Computed values

compound & case & theory & remark & result \\
\hline
clean InP(110) & surface In atom (bonded to 3 P, and to C of the adsorbate; 0.1 Å below the adsorbate-free surface's top heavy atom) beside reacted GaMe3 (split into C2H6Ga (on P) and CH3 (on In)), areal coverage of 0.68 per square nanometer & HSE06 ΔSCF on r²SCAN+rVV10 geometries & its lab check passed, but had no case like this; its calibration, in a metal, may not carry over; other products may be lower & BE(In 3d5/2) relative to E$_{vac}$ of the surface prior to adsorption (single-line experimental calibration) 448.78 eV \\
clean (111) facet of bixbyite-structured In$_{2}$O$_{3}$ & surface In atom (bonded to 5 O, and to Cl of the adsorbate; 1.0 Å below the adsorbate-free surface's top heavy atom; one of 2 alike) beside reacted SiMe3Cl (split into C3H9Si (on O) and Cl (on In)), areal coverage of 0.56 per square nanometer & r²SCAN ΔSCF on r²SCAN+rVV10 geometries & its lab check passed, but had no case like this; its calibration, in a metal, may not carry over; other products may be lower & BE(In 3d5/2) relative to E$_{vac}$ of the surface prior to adsorption (single-line experimental calibration) 449.58 eV \\
clean amorphous InGaZnO$_{4}$ surface & surface In atom (bonded to 4 O, and to F of the adsorbate; 1.2 Å below the adsorbate-free surface's top heavy atom) beside intact adsorbed SiF4, areal coverage of 0.86 per square nanometer & HSE06 ΔSCF on r²SCAN+rVV10 geometries & its lab check passed, but had no case like this; one small patch, and a learned potential made the glass; its calibration, in a metal, may not carry over & BE(In 3d5/2) relative to E$_{vac}$ of the surface prior to adsorption (single-line experimental calibration) 451.01 eV \\
clean (001) face of TiSi$_{2}$ in the C54 structure & In atom (bonded to 3 C, and to 2 Si of the surface) of intact adsorbed InMe3, areal coverage of 0.64 per square nanometer & r²SCAN ΔSCF on r²SCAN+rVV10 geometries & its lab check passed, but had no case like this; the thin slab distorts; the surface is metastable, as it has a lower form; its calibration, in a metal, may not carry over; at best metastable, as a reacted form is lower & In 3d5/2 XPS peak position on a Fermi-referenced binding-energy scale calibrated with one measured line 443.83 eV \\
O-terminated TiN(111) (1 ML of O on the sites of the next N layer, with H on one third of the O atoms) & In atom (bonded to 3 C, and to O of the surface) of intact adsorbed InMe3, areal coverage of 1.08 per square nanometer & PBEsol ΔSCF on r²SCAN+rVV10 geometries & its lab check passed, but had no case like this; an idealized termination; its calibration, in a metal, may not carry over; the hole is probably overscreened in this small cell & In 3d5/2 XPS peak position on a Fermi-referenced binding-energy scale calibrated with one measured line 444.32 eV \\
OH-terminated amorphous SiO$_{2}$ (4.1 OH nm⁻²) & In atom (bonded to 3 C, and to O of the surface) of intact adsorbed InMe3, areal coverage of 0.69 per square nanometer & HSE06 ΔSCF on r²SCAN+rVV10 geometries & its lab check passed, but had no case like this; one small patch, and a learned potential made the glass; the surface is metastable, as it has a lower form; its calibration, in a metal, may not carry over & BE(In 3d5/2) relative to E$_{vac}$ of the surface prior to adsorption (single-line experimental calibration) 449.68 eV \\
clean Cu(111) surface & In atom (in ClIn; bonded to Cl, and to 3 Cu of the surface) of reacted InCl3 (split into ClIn (on Cu) and 2 × Cl (on Cu)), areal coverage of 1.14 per square nanometer & RPBE ΔSCF on r²SCAN+rVV10 geometries & its lab check passed, but had no case like this; its calibration, in a metal, may not carry over; other products may be lower & In 3d5/2 XPS peak position on a Fermi-referenced binding-energy scale calibrated with one measured line 444.32 eV \\
F–Si(100)(2×1) with one Si–F bond per dimer atom & In atom (in C2H6In; bonded to 2 C, and to F of the surface) of reacted InMe3 (split into C2H6FIn (with F from the slab, with no bond to the surface) and CH3 (on Si)), areal coverage of 0.85 per square nanometer & PBEsol ΔSCF on r²SCAN+rVV10 geometries & its lab check passed, but had no case like this; its calibration, in a metal, may not carry over; other products may be lower & BE(In 3d5/2) relative to E$_{vac}$ of the surface prior to adsorption (single-line experimental calibration) 451.06 eV \\